First-principles data

Crystal, Space group, Case, Method, Remark, Result
W(NtBu)2(NMe2)2 adsorbed on bare GaN(10-10), -, "coverage 0.55 per nm², intact", r2SCAN+rVV10, not checked against measurements, adsorbate binding energy E_b (more negative = stronger binding) -4.15 eV
gaseous acac, -, name: the neutral radical of the acetylacetonato ligand, G0W0@ωB97X-D3(BJ)//ωB97X-D3(BJ), not checked against measurements, "IE of occupied level 7, numbered from the top with degenerate levels merged 13.1 eV; IE of occupied level 8, numbered from the top with degenerate levels merged 13.5 eV; IE of occupied level 9, numbered from the top with degenerate levels merged 13.7 eV; IE of occupied level 10, numbered from the top with degenerate levels merged 13.9 eV; IE of occupied level 11, numbered from the top with degenerate levels merged 14.5 eV; IE of occupied level 12, numbered from the top with degenerate levels merged 14.9 eV"
amorphous In-Ga-Zn oxide (In:Ga:Zn = 2:1:2), -, "O atom (bonded to 1 In, 1 Ga and 1 Zn; to 2 In, 1 Ga and 1 Zn without the defect; 2.79 Å from the defect) at an O vacancy holding one H (charge +1; as H on metal; the missing O was bonded to 2 In and 1 Zn; nearest metals In at 2.1 Å, Zn at 2.5 Å, Zn at 2.6 Å, In at 2.7 Å and Zn at 3.2 Å)", LAK on r2SCAN geometries, such values missed their lab check; a learned potential made the glass, ¹⁷O quadrupole coupling C_Q (eQV_zz/h) 4.44 MHz
BN, F-43m, "Mn on B's site, net spin 2 μB at charge +2 and 1 μB at charge +1", hybrid DFT (HSE06), such values missed their lab check, "ΔE_rel at q = +2, initial geometry q = +1 0.34 eV; S_HR in charge state +2, from the geometry of charge state +1 2.8; effective vibrational quantum ħΩ at charge +2 along the generalized coordinate Q between charge states +2 and +1 102 meV; ΔE_rel at q = +1, initial geometry q = +2 0.36 eV; S_HR in charge state +1, from the geometry of charge state +2 2.8; effective vibrational quantum ħΩ at charge +1 along the generalized coordinate Q between charge states +2 and +1 110 meV"
3-atom Ni cluster on the clean buckled-dimer Ge(100)-p(2×2) surface, -, "most stable structure found, including reactions with the surface", DFT-PBEsol, "the same calculation in r2SCAN+rVV10 missed its lab check; an atom lies within the surface; it reacts with the surface, and a lower structure may well be missing", energy gain per atom on clustering of isolated adatoms (positive if clustering is favourable) -0.31 eV; energy per atom relative to the bulk metal 0.14 eV
InN (P63mc) with Te on 2.78% of the N sites (8.9×10²⁰ cm⁻³), -, "periodic array of neutral dopants, at the undoped r2SCAN lattice, no spin-orbit coupling", TASK on r2SCAN geometries, not checked against measurements, impurity scattering potential for electrons (rms matrix element times cell volume) at q = 0.55 Å⁻¹ and 1.44 eV from the conduction band edge 63 eV Å³
antipolar orthorhombic (Pbca) Hf0.5Zr0.5O2, -, "clamped to the polar phase's (101) plane at -2% biaxial strain, in its own lowest orientation, one quasi-random Hf16Zr16O64 cell", DFT (r2SCAN), not checked against measurements, shortest edge length of the pseudo-cubic unit cell 4.950 Å; intermediate pseudocubic lattice constant 5.068 Å; pseudocubic long-axis length 5.244 Å
interstitial F near the interface of amorphous Al2O3 on amorphous InGaZn4O7, -, "0.1 Å into the amorphous Al2O3 from interface 1, bonded to 1 Al + 1 Zn at charge +1, bonded to 2 Al at charge -1", HISS, one site in one model; a metastable level in HSE06; includes a wider rearrangement of the stack; the defect moves or rebonds away from this site; not converged with the cell's size; the same calculation in HSE06 missed its lab check, "trap energy E_T − E_V for the 0/-1 transition, with respect to the a-InGaZn4O7 valence band 1.05 eV"
gaseous ZrCl4(OH2), -, name: aquatetrachlorozirconium, binary-encounter-Bethe (BEB) theory on G0W0 levels//ωB97X-D3(BJ), not checked against measurements, total cross section for ionization by electron impact at 100 eV 19.6 Å²; total cross section for ionization by electron impact at 200 eV 15.3 Å²; total cross section for ionization by electron impact at 500 eV 8.86 Å²; total cross section for ionization by electron impact at 1000 eV 5.34 Å²
BaF2(111), -, "reaction Ba* + F* + Si(CH3)3(OCH3)(g) → Ba(OCH3)* + SiF(CH3)3(g) at a top Ba atom (originally bonded to 7 F), 1.48 nm² cell", r2SCAN+rVV10, not checked against measurements, energy of reaction for ligand uptake 0.36 eV
unsupported 5-cation-layer Hf0.5Zr0.5O2 (111) slab cleaved from the centrosymmetric orthorhombic Pbcn phase, -, "clean film at a biaxial strain of -1.5%, Hf planes alternating with Zr planes, indexed to a 4.9 × 5.7 × 5.2 Å bulk cell", r2SCAN+rVV10, not checked against measurements; it may have no barrier to the lower form; only metastable, mean bond length of oxygen with 2 cation neighbours on the negatively polarised face 2.00 Å; mean QTAIM charge of O coordinated by 2 cations at the negative-polarization surface -1.26 e; mean bond length of oxygen with 3 cation neighbours on the negatively polarised face 2.12 Å; mean QTAIM charge of O coordinated by 3 cations at the negative-polarization surface -1.32 e; mean bond length of oxygen with 4 cation neighbours on the negatively polarised face 2.26 Å; mean QTAIM charge of O coordinated by 4 cations at the negative-polarization surface -1.40 e
4H-SiC, P63mc, "Be on Si's site next to Mg on Si's site, on the hexagonal site of Si and the hexagonal site of Si, net spin 1 μB at charge -1 and 0 μB at charge -2, in a metastable form at charge -2", DFT (r2SCAN), "the spin is unsure; from an extrapolated curve; such barriers missed their lab check, and real ones can be far lower", "ΔE_b for electron capture, q = -1 (classical, from potential energy curves along the configuration coordinate) 2.48 eV"
GaAs (gallium arsenide), -, "vacancy–tellurium complex (Vac_Ga–Te_As), charge -1, spin 1/2, about Cs symmetry, nucleus: As with 3 Ga at 2.45 Å, with the most spin", DD-PBE0 on HSE06 geometries, "sensitive to the k-mesh; rough, as it's sensitive to the k-mesh", quadrupole coupling constant e²qQ/h of ⁷⁵As 54.0 MHz
amorphous SiO2 with 4.1 OH per nm², -, "band of the O-H stretch of OH bonded to Hf (the higher in wavenumber of 2 such; one mode per cell) at the reacting site before the step O-H* + O-Hf(OH)3* → (O)2Hf(OH)2* + H2O (earlier: HfCl4 binds at O-H and loses Cl as HCl, then H2O replaces the grafted group's Cl with OH, releasing HCl (three times)), 1.5 nm² cell", r2SCAN+rVV10, "such values missed their lab check in r2SCAN+rVV10; one small patch, and a learned potential made the glass", harmonic frequency 3942 cm^-1; anharmonic frequency (Morse estimate) 3757 cm^-1; vibrational wavenumber in the harmonic approximation with hydrogen exchanged for deuterium 2875 cm^-1
TaN (tantalum nitride), P-6m2, "freestanding (0001) thin film (t = 1.3 nm), 9 atomic layers thick, Ta-terminated top and bottom, top side covered with 6.7 ordered N adatoms per nm²", DFT (r2SCAN), this method missed its lab check on elements' work functions, average work function of the top and bottom surfaces 5.39 eV
NbN (niobium nitride), Fm-3m, "(111)[1-10] shear loading, all other σ_ij = 0", DFT (r2SCAN), "in r2SCAN the structure is unstable, or nearly so, even before it's strained", Nb-N bond length (most elongated bond of this type) under a shear strain of 10.5% 2.262 Å